Calculated properties

r2SCAN predicts that VSi2O6 (space group C2/c, #15) has a cell volume per atom of 11.4 Å³ per atom.
r²SCAN+rVV10 predicts that the neutral V_O defect (site 1 of 3) in CrZnPO5 (space group P-1, #2) (32-atom supercell) has a total spin moment m_s of the cell of 0.000 μ_B and a largest local magnetic moment (spin contribution) of 2.561 μ_B.
HSE06 predicts that the (100) surface of BaNiAuP (space group P4/nmm) (7.7 Å film) has an electronic density of states near the Fermi level (within about 0.2 eV) of 0.481 states/eV per atom.
HSE06 gives Ca substituting for Ba (14-fold site) in Ba5Ag3 (space group P63/mcm) (1 in 20) an electronic density of states near the Fermi level (within about 0.4 eV) of 0.784 states/eV per atom.
PBEsol gives the (010) facet of Cd2BaK2Te4 (space group C2/m, #12) (4.6-Å-thick slab) a conduction band minimum below the vacuum level of 2.72 eV.
LDA gives a neutral Ag vacancy in Rb2AgBr3 (space group Pnma) (48-atom cell) (remark: doubtful: the moment doesn't fit the electron count, so bands are partly filled on this k-mesh) a total spin moment m_s of the cell of 0.649 μ_B and a largest local magnetic moment (spin contribution) of 0.064 μ_B.
r2SCAN predicts that ScPd5Te (space group P4/mmm) has an electronic density of states near the Fermi level (within about 0.4 eV) of 0.355 states/eV per atom.
PET-OMAD-S (machine-learned potential) gives the Ge_Al defect in AlRu4Sc2Mg (space group P4/mmm, #123) (sublattice concentration 1/4) a ΔE_sub of -0.08 eV.
PBEsol gives SnCuYS3 (space group Ama2, #40) a formation energy per atom of -1.12 eV/atom.
PET-OMat-S (machine-learned potential) predicts that a neutral Fe vacancy in Fe2Pt3Ni3 (space group I4122) (32-atom cell, from the pure elements) has a formation energy E_f of 1.40 eV.
HSE06 gives the (11-20) facet of GaB3N3P (space group P3m1, #156) (5.8-Å-thick slab) a surface energy σ of -0.88 J/m^2.
PBEsol gives the (001) facet of NbScP (space group Pnma, #62) (12.3-Å-thick slab) a calculated E_g of 0.00 eV.
r²SCAN+D3(BJ) predicts that Ca7Ba2 (space group P-31m, #162) has an electronic density of states near the Fermi level (within about 0.2 eV) of 1.260 states/eV per atom.
r2SCAN predicts that a film, in (100) orientation, of SnRu2Mg2 (~10 Å thick, indexed on the ordered crystal's axes, outermost Mg replaced by Ag) (remark: doubtful: the cells may be in different spin or electronic states, so their differences needn't come from the stated change) has an electronic density of states near the Fermi level (within about 0.2 eV) of 0.705 states/eV per atom.
r2SCAN predicts that the (010) facet of TiHf2N (space group Immm, #71) (10.2-Å-thick slab) has an electron work function of 3.41 eV.
r²SCAN+SOC predicts that the Sc_In defect in InPd (space group Pm-3m, #221) (sublattice concentration 1/16) has a ΔE_sub of -1.26 eV.